crystal & space group & case & method & remark & result \\
\hline
cubic gallium phosphide & - & Sn-on-P substitution, charge q = +1, electron spin 1, symmetry ≈ C_3v & r2SCAN on HSE06 geometries & the ground state is unsure & spin population summed over all Ga atoms 0.56 electrons; spin population summed over all P atoms 0.93 electrons; spin population summed over all Sn atoms 0.51 electrons \\
gaseous Ir(C5Me5)(CO) & - & name: carbonyl(pentamethylcyclopentadienyl)iridium & binary-encounter-Bethe (BEB) theory on G0W0 levels//ωB97X-D3(BJ) & not checked against measurements; a ground state's spin is unsure & 8 eV total electron ionisation (EI) cross-section 0.528 Å²; 10 eV total electron ionisation (EI) cross-section 2.04 Å²; 12 eV total electron ionisation (EI) cross-section 3.92 Å²; 15 eV total electron ionisation (EI) cross-section 7.55 Å²; 20 eV total electron ionisation (EI) cross-section 15.6 Å²; 30 eV total electron ionisation (EI) cross-section 27.0 Å² \\
B3 aluminum arsenide & - & vacancy-In pair (V$_{\mathrm{Al}}$–In$_{\mathrm{Al}}$), in the most stable geometry along its diffusion pathway & GGA-PBEsol & a rival form or path lies close; not checked against measurements & relaxation volume in charge state -3 with the Fermi level at the valence band maximum -6.2 Å3; ΔV$_{rel}$ (q = -3, E$_F$ = E$_C$) 5.0 Å3 \\
the intermediate in the aqueous cleavage of the Ge-N bond of Ge(OH)3-NHGeH3 (a cluster model of germanium oxynitride) by water & - & 3 further explicit waters, in pure water, associative path; at this point: adduct & ωB97M-V/SMD//B3LYP-D4 & - & WBI(Ge–N_leaving) 0.47; IAO charge on the central Ge atom 1.69 e; IAO atomic charge on the departing N atom -0.85 e \\
gas-phase reaction TaBr$_4$F + HF → TaBr$_3$F$_2$ + HBr & - & - & ωB97X-D3(BJ) & - & Ta–Br interatomic distance for the bond that reacts in the first reactant 2.41 angstrom; MBO(Ta–Br) for the reacting bond in the first reactant 1.21; Ta partial charge in the first reactant (Hirshfeld scheme) 0.56 e; length of the reacting H–F bond in the second reactant 0.93 angstrom; Mayer bond order of the reacting H-F bond in the second reactant 0.97 \\
m-hafnium oxide & - & Ba-Ba pair (Ba$_{\mathrm{Hf}}$–Ba$_{\mathrm{Hf}}$), charge -1, spin 1/2, about C1 symmetry, nucleus: Hf with 7 O at 2.07 to 2.32 Å, 3.79 Å from the atom with the most spin & PBEsol on HSE06 geometries & this charge is never the stable one & Voronoi spin population of the atom 0.014 electrons \\
amorphous indium zinc oxide with an atomic In:Zn ratio of 1:2 & - & O atom (bonded to 1 In and 4 Zn; 2.67 Å from the defect) at an O vacancy holding one H (charge +1; as H on metal; the missing O was bonded to 3 Zn; nearest metals Zn at 1.7 Å, Zn at 1.8 Å, Zn at 2.7 Å, Zn at 2.9 Å and Zn at 3.2 Å) & HSE06 on r2SCAN geometries & such values missed their lab check; a learned potential made the glass & C_Q(¹⁷O) -1.60 MHz \\
hexagonal La2O3 & P-3m1 & vacancy of O next to interstitial H, charge -3, spin 1, on the O site with 4 La at a mean 2.39 Å, about C3v symmetry, nucleus: O with 4 La at 2.30 to 2.50 Å, 2.5 Å from the atom with the most spin, mean of 3 alike & DD-PBE0 on HSE06 geometries & not fully relaxed & ¹⁷O A$_{iso}$ -1.62 MHz; uniaxial hyperfine constant b of the oxygen-17 nucleus (A∥ = a + 2b) -1.46 MHz; ¹⁷O nuclear quadrupole coupling e²Qq/h -1.40 MHz; Voronoi spin population of the atom 0.107 electrons \\
nickel disilicide (NiSi$_2$) & - & (375)-oriented surface, CaF2 type, unreconstructed, vicinal of (111), intact Si-Ni-Si terrace layer, 2nd lowest-energy edge (PBEsol, midpoint μ), min. CN = 5 at Si, stoichiometric & LDA on rescaled PBEsol geometries & not checked against measurements & E$_{vac}$ − E$_F$ 4.98 eV \\
amorphous In-Zn oxide (In:Zn = 2:1) & - & Zn atom (bonded to 4 O; 3.83 Å from the defect) at interstitial H (charge -1; as a hydroxyl; nearest metals Zn at 2.5 Å, Zn at 2.6 Å, Zn at 2.6 Å, In at 2.7 Å and In at 2.8 Å) & r2SCAN meta-GGA & not checked against measurements; a learned potential made the glass; it may ionize in a larger cell; metals trap two of the electrons, and in HSE06 such forms are almost never as stable as charge +1; without the cell's charged background, about 0.2 eV higher per unit of positive charge; with the core hole its sign may differ & ΔE$_B$(Zn 1s, initial state) with respect to the pristine-film Zn average 0.34 eV; change in the atom's initial-state Zn 1s binding energy on introducing the defect -0.19 eV \\
Al–ligand bond scission on Al-terminated NiAl(100) (Al(CH$_3$CH(CH$_2$)CH$_3$)F$_2$* → AlF$_2$* + CH$_3$CH(CH$_2$)CH$_3$*) & - & - & harmonic transition-state theory on optB88-vdW//rev-vdW-DF2 & the same calculation in rev-vdW-DF2 missed its lab check on barriers & 200 °C forward rate constant, log10(k/s⁻¹) 4.7; 300 °C forward rate constant, log10(k/s⁻¹) 6.1; 400 °C forward rate constant, log10(k/s⁻¹) 7.1; log10 of the site-normalized backward rate constant in s⁻¹ at unit coverages, 300 °C 6.0; log10 of the reactive uptake coefficient per gas-surface collision at T = 300 °C 0.0 \\
wurtzite aluminum nitride & - & vacancy-Zr pair (V$_{\mathrm{Al}}$–Zr$_{\mathrm{Al}}$), charge state 0, S = 1, approximately Cs symmetry & r2SCAN on HSE06 geometries & - & spin population summed over all Al atoms 0.01 electrons; spin population summed over all N atoms 1.99 electrons; spin population summed over all Zr atoms 0.01 electrons \\
Si$_{0.5}$Ge$_{0.5}$(001)-(2×1) at the Si in-plane lattice parameter (ε = −2.0%), otherwise clean & - & reaction SiHCl2* → SiHCl* + Cl* (decomposition of an adsorbed fragment; the group's Cl moves to a surface Si atom that is three or more bonds from its site, and its Si atom bonds to a surface Si atom that is two bonds from its site) at the two atoms of one dimer (Si-SiHCl2 and Si-H), cell cross-section 2.36 nm² parallel to the surface & r2SCAN+rVV10 & one random arrangement of the alloy & zero-point energy correction to the activation energy -0.02 eV \\
Ga vacancy with added 3 H near the interface of amorphous Al2O3 on β-Ga2O3(-201) & - & 2.3 Å deep, β-Ga$_2$O$_3$ side of interface 1 & r2SCAN meta-GGA & one site in one model; includes a wider rearrangement of the stack; not checked against measurements & binding energy (positive if bound) relative to 3 separate atoms of interstitial H 4.3 Å into the β-Ga2O3 (Fermi level at the VBM of β-Ga2O3) 1.48 eV \\
HfO$_2$/Si(001) stack & - & O atom (bonded to 2 Hf at 1.94 to 1.97 Å with an angle of 136°; 2.4 Å from the defect's centre; 7.0 Å into the amorphous HfO2 from the interface) at an O vacancy (charge 0; 5.3 Å into the amorphous HfO2 from the interface) in a stack & HSE06 ΔSCF & atoms' shifts narrowly missed their lab check; one small model of the interface & oxygen 1s binding energy minus its average over the interior of the amorphous HfO$_2$ lacking the defect -0.89 eV \\
HfN & Fm-3m & Sb migration by the vacancy mechanism, on Hf's site, paired with a vacancy of Hf & r2SCAN meta-GGA & not checked against measurements; activation energies built on it missed their lab check & barrier to long-range 3D migration 4.38 eV; energy of the highest solute–vacancy exchange transition state above the lowest-energy solute–vacancy pair 4.38 eV \\